Sr2LaSi4 [Immm, orthorhombic] by r²SCAN → colour CIELAB (L*) 63, colour CIELAB (a*) 5, colour CIELAB (b*) -9, colour CIELAB (C*) 10
Zr4SiN2 [Cmcm] by r²SCAN (remark: metallic, and in good metals electrons carry most of the heat) → electronic thermal conductivity by Wiedemann Franz at 300 K 11 W/(m K), bulk over shear modulus 1.82, longitudinal sound speed 7.01 km/s, transverse sound speed 3.94 km/s, mean sound speed 4.39 km/s, Debye temperature 526 K, minimum lattice thermal conductivity 1.3 W/(m K)
ordered SrZn2Ga0.5Al1.5 [P-4m2, tetragonal] by r²SCAN → quadrupole coupling size (Ga) 14.9 MHz, highest NQR line (Ga) 7.45 MHz
Ca4MgTe5 [R-3m, rhombohedral] by r²SCAN+SOC → valence spin splitting 0.00 meV, valence spin splitting coefficient α 0.00 eV Å, conduction spin splitting 0.00 meV, conduction spin splitting coefficient α 0.00 eV Å
ScVP [P4/nmm, tetragonal] by r²SCAN → electrons per atom (filled shells, Sc 3d) 2.1, band centre from the Fermi level (filled shells, Sc 3d) -1.92 eV, electrons per atom (filled shells, V 3d) 4.1, band centre from the Fermi level (filled shells, V 3d) -1.95 eV, electrons per atom (filled shells, P 3p) 3.9, band centre from the Fermi level (filled shells, P 3p) -4.25 eV
Co2Pd2Pt [Immm, orthorhombic] by r²SCAN → volume 13.7 Å³ per atom
Sr8In2Ge [C2/m] by r²SCAN → elastic constant (C44) 19.3 GPa, elastic constant (C55) 9.6 GPa, elastic constant (C66) 18.7 GPa, elastic constant (C15) -6.1 GPa, elastic constant (C25) 1.2 GPa, elastic constant (C35) -1.3 GPa
BaZnInSn2 [I-4m2, tetragonal] by r²SCAN → elastic constant (C11) 51.9 GPa, elastic constant (C12) 45.9 GPa, elastic constant (C13) 31.3 GPa, elastic constant (C33) 64.7 GPa, elastic constant (C44) 22.8 GPa, elastic constant (C66) 16.0 GPa
Sc5BSe4 [I4/m] by r²SCAN → calculated band gap 0.00 eV
Ra2AmReO6 [Fm-3m] by r²SCAN → net moment 0.00 μB per atom
K3Na3VCl8 [R-3m, rhombohedral] by HSE → sizes of the largest moments within atomic spheres (V) 2.54 μB
ordered Ba0.8Sr0.2SnO3 [P4/mmm, tetragonal] by r²SCAN → mean Bader basin volume (Ba) 21.6 Å³, mean Bader basin volume (Sr) 16.8 Å³, mean Bader basin volume (Sn) 9.4 Å³, mean Bader basin volume (O) 13.2 Å³